Computed values

Task: estimate the rev-vdW-DF2 result for gaseous Ba2(C9H19N4)4 in the saturated vapor over solid Ba2(C9H19N4)4 (C9H19N4 has SMILES CC(=CC(C)=NN(C)C)[N-]N(C)C) (molecular crystal, space group P-1, 1 formula unit per primitive cell) (remark: this method missed its lab check on differences between like compounds; melting and decomposition are ignored; this method overstates metal-organics' vapor pressures, on average over tenfold; a very soft mode may overstate the entropy and pressure; this functional's sublimation energies depend on the pseudopotentials).
Answer: mole fraction (at the temperature where the vapor pressure is 1 Torr) 1.8e-05

Q: What does rev-vdW-DF2 give for gaseous CuC7H12N3 in the saturated vapor over solid Cu2(C7H12N3)2 (C7H12N3 has SMILES C1CN=C2[N-]CCCN2C1) (molecular crystal, space group P21/c, Z = 2 in the primitive cell) (remark: this method missed its lab check on differences between like compounds; melting and decomposition are ignored; this method overstates metal-organics' vapor pressures, on average over tenfold; this functional's sublimation energies depend on the pseudopotentials)?
A: The mole fraction (at the temperature where the vapor pressure is 1 Torr) is 9.8e-14.

Task: estimate the PBE0-D4//rev-vdW-DF2 result for gaseous Er2(OtBu)2(C5H5)4 in the saturated vapor over solid Er2(OtBu)2(C5H5)4 (molecular crystal, space group P21/c, Z = 2 in the primitive cell) (remark: the same calculation in rev-vdW-DF2 missed its lab check on differences between like compounds; melting and decomposition are ignored; this method overstates metal-organics' vapor pressures, on average over tenfold; a very soft mode may overstate the entropy and pressure).
Answer: mole fraction (at the temperature where the vapor pressure is 1 Torr) 0.42

Q: What does rev-vdW-DF2 give for gaseous GaC6H13O3 in the saturated vapor over solid Ga2(C4H7O3)2(Me)4 (C4H7O3 has SMILES COC(=O)C(C)[O-]) (molecular crystal, space group P21, 2 formula units per primitive cell) (remark: this method missed its lab check on differences between like compounds; melting and decomposition are ignored; this method overstates metal-organics' vapor pressures, on average over tenfold; this functional's sublimation energies depend on the pseudopotentials)?
A: The mole fraction (at the temperature where the vapor pressure is 1 Torr) is 0.063.